Calculated properties

RbZn4As3 (P4/mmm), biaxially strained by -0.75% in the (001) plane by r2SCAN -> strain energy per atom 0.826 meV/atom, mean in-plane stress (negative in compression) -0.806 GPa
ZrTi5N6 (C2/m), -3% biaxial strain in the (001) plane by GFN1-xTB (tight binding) -> strain energy per atom 23.12 meV/atom, mean in-plane stress (negative in compression) -14.51 GPa
CdZn3S3Se (R3m), -0.5% uniaxial strain along [0001] by PET-OMat-S (machine-learned potential) -> strain energy per atom 0.175 meV/atom, uniaxial stress σ (positive in tension) -0.484 GPa
Ba2HfZrO6 (P4/mmm), biaxially strained by -1.6% in the (110) plane by PET-MAD-S 1.6 (machine-learned potential) -> strain energy per atom 7.867 meV/atom, mean in-plane stress (negative in compression) -5.532 GPa
LiTaO3 (R-3c), -1.5% axial strain in the [1-100] direction by SevenNet-l3i5 (machine-learned potential) -> strain energy per atom 1.685 meV/atom, uniaxial stress σ (positive in tension) -3.271 GPa
HgZnSTe (R3m), uniaxial [11-20] strain of +1.5%, laterally clamped by PBE -> strain energy per atom 0.916 meV/atom, uniaxial stress σ (positive in tension) 0.814 GPa
ZnCdSn2O6 (R3), uniaxial [0001] strain of +3.6%, laterally clamped by PET-MAD-S 1.6+D3(BJ) (machine-learned potential) -> strain energy per atom 9.049 meV/atom, uniaxial stress σ (positive in tension) 6.436 GPa
MgCdF4 (Cmmm), biaxially strained by +1.5% in the (010) plane by PBEsol -> strain energy per atom 3.754 meV/atom, mean in-plane stress (negative in compression) 3.386 GPa
GaAl3As4 (Amm2), +3% uniaxial strain along [100] by CHGNet 0.3.0 (machine-learned potential) -> strain energy per atom 1.084 meV/atom, uniaxial stress σ (positive in tension) 0.611 GPa
GeY2Sb2Te7 (P3m1), biaxially strained by +3% in the (0001) plane by rev-vdW-DF2 -> strain energy per atom 11.91 meV/atom, mean in-plane stress (negative in compression) 1.923 GPa
InAl2As3 (P3m1), biaxially strained by -1% in the (0001) plane by MACE-MPA-0 (machine-learned potential) -> strain energy per atom 2.203 meV/atom, mean in-plane stress (negative in compression) -1.426 GPa
h-BN (P63/mmc), -0.75% biaxial strain in the (0001) plane by GFN1-xTB (tight binding) -> strain energy per atom 3.584 meV/atom, mean in-plane stress (negative in compression) -8.460 GPa
CdHgZnS3 (P3m1), biaxially strained by +2% in the (0001) plane by r2SCAN -> strain energy per atom 5.427 meV/atom, mean in-plane stress (negative in compression) 1.955 GPa
Fe3Pt2Co3 (P-4m2), +1% equibiaxial strain in (001), other strain components zero by PBE (remark: doubtful) -> strain energy per atom 2.935 meV/atom
Sn3GeO8 (C2/m), -1.6% uniaxial strain along [010] by rigid-ion Morse (force field) -> strain energy per atom 3.492 meV/atom, uniaxial stress σ (positive in tension) -6.249 GPa
tetradymite-type Sb2SeTe2 (R-3m), +3% biaxial strain in the (0001) plane by PBE+D3(BJ) -> strain energy per atom 12.16 meV/atom, mean in-plane stress (negative in compression) 2.137 GPa